First-principles data

* CoNi₂Au₃Sn₆ (space group C2/m): HSE ΔE_f -0.15 eV atom⁻¹
* Ta₆Mo₅Co (space group Immm): WC (remark: doubtful: it includes the strain energy of another functional's geometry) ΔE_f -0.18 eV atom⁻¹
* Sc2ZnN (space group Cmcm): PET-MAD-S 1.6 (machine-learned potential) ΔE_f -1.26 eV atom⁻¹
* VOF (space group Pnma): GGA-PBEsol ΔE_f -2.45 eV atom⁻¹
* Li₃PO₄ (space group I4̄2m): DFT-LDA ΔE_f -2.67 eV atom⁻¹; vs measured: Li3PO4 (phase not stated): formation enthalpy -2095.8 kJ/mol (298.15 K)
* Y₄SeS₇ (space group P1): r2SCAN+D3(BJ)-ATM ΔE_f -2.07 eV atom⁻¹
* SnZn₂HgS₄ (space group P4̄2m): DFT-LDA ΔE_f -0.50 eV atom⁻¹
* Be4SbAsN6 (space group Cm): GGA-PBEsol ΔE_f -0.56 eV atom⁻¹
* MoFe₂Pt₃ (space group P4/mmm): SevenNet-l3i5 (machine-learned potential) ΔE_f -0.23 eV atom⁻¹
* Hf₅Si₄ (space group P6₃/mcm): SevenNet-0 (machine-learned potential) ΔE_f -0.73 eV atom⁻¹
* V₆Cr₅Al (space group Immm): GGA-PBEsol ΔE_f -0.10 eV atom⁻¹
* Ca2IrGaO6 (space group C2/m): GGA-PBEsol ΔE_f -2.02 eV atom⁻¹
* Sc₂Cu₂In (space group P4/mbm): MACE-MPA-0 (machine-learned potential) ΔE_f -0.39 eV atom⁻¹
* Sr₂CaIn₄O₉ (space group R32): GGA-PBEsol ΔE_f -2.09 eV atom⁻¹
* Mg3Y3ZnSi2 (space group P-62m): PET-OMat-S (machine-learned potential) ΔE_f -0.54 eV atom⁻¹
* Pt7Ag6 (space group R-3m): DFT-LDA (remark: doubtful: it includes the strain energy of another functional's geometry) ΔE_f 0.09 eV atom⁻¹
* CuInGa₃ (space group P2₁/m): MS1 (remark: doubtful: it includes the strain energy of another functional's geometry) ΔE_f -0.03 eV atom⁻¹
* VSe₅ (space group Cmcm), freestanding sheet, 1 monolayer: HSE06+D3(BJ) (remark: doubtful: it includes the strain energy of another functional's geometry) ΔE_f -0.31 eV atom⁻¹
* Ca₂ZrPbO₆ (space group R3): r²SCAN ΔE_f -2.76 eV atom⁻¹
* Zr₃TiVAg (space group I4/mmm): SevenNet-0 (machine-learned potential) ΔE_f 0.01 eV atom⁻¹
* Al₅InGa₂Sb₄As₄ (space group P1): SevenNet-l3i5+D3(BJ) (machine-learned potential) ΔE_f -0.04 eV atom⁻¹
* Ni₃Au₂CuSn₆ (space group P3̄m1): r²SCAN ΔE_f -0.17 eV atom⁻¹
* HgAlGaTe₂Se₂ (space group P1): DFT-LDA ΔE_f -0.44 eV atom⁻¹
* Hf₂Pt₁₂AlGa (space group I4/mmm): GGA-PBEsol ΔE_f -0.86 eV atom⁻¹